| compound | space group | system | method | remark | result |
|---|---|---|---|---|---|
| HfSnO4 | I41/amd | - | mBEEF | doubtful: it includes the strain energy of another functional's geometry | heat of formation -2.54 eV atom⁻¹ |
| Na2ZrF6 | P-31m | neutral Zr interstitial, periodic cell with 27 atoms | HSE06 | - | calculated largest energy gap near the Fermi level 5.837 eV; calculated HOMO-LUMO energy gap ΔE_HL 1.109 eV; total magnetic moment per cell 2 μB; highest spin magnetic moment among all atomic sites 0.670 μB |
| ThNiPb | F-43m | (110) face, film thickness 9.3 Å | HSEsol+SOC | - | calculated energy gap 0.24 eV |
| BaMg2AgSi | I4mm | neutral Si on the Ag site, periodic cell with 25 atoms | HSE06 | - | near-Fermi-level density of states (DOS, window half-width ≈ 0.4 eV) 0.320 states/eV per atom |
| In2Bi2Se5 | P-3m1 | Pb substituting for In, 1 in 14 | LDA | - | calculated HOMO-LUMO energy gap ΔE_HL 0.000 eV |
| Ta6W5Mo | Immm | (010) face, film thickness 13.6 Å | PBEsol | - | γ_surf 3.14 J/m^2 |
| RuRhNi2Al4 | P4/mmm | Co at the Ru position, 1/4 substitution | PBEsol+SOC | - | near-Fermi-level density of states (DOS, window half-width ≈ 0.4 eV) 0.483 states/eV per atom; highest spin magnetic moment among all atomic sites 0.539 μB; highest atom-resolved orbital moment m_L in absolute value 0.024 μB |
| HfSn3S5Se3 | Pm | freestanding sheet, N = 2 layers | optB88-vdW | - | CBM depth below vacuum 5.94 eV |
| BaTiO3 | C2221 | Br substituting for O (site 5 of 5), 1 in 18 | MS1 | doubtful: it includes the strain energy of another functional's geometry | substitutional energy 4.63 eV |
| ZrAuZn2 | F-43m | - | r2SCAN+rVV10+SOC | - | near-Fermi-level density of states (DOS, window half-width ≈ 0.2 eV) 0.332 states/eV per atom; mean Fermi velocity ⟨v_F⟩ 6.703 10⁵ m/s |
| InGa4P3As2 | I-4m2 | neutral P interstitial, 30-atom supercell, referenced to the pure elements | LDA | doubtful: it includes the strain energy of another functional's geometry | E_form 2.82 eV |
| BaCo2P4 | I4/mmm | Fe at the Co position, 1/8 substitution | r2SCAN | - | near-Fermi-level density of states (DOS, window half-width ≈ 0.4 eV) 0.578 states/eV per atom |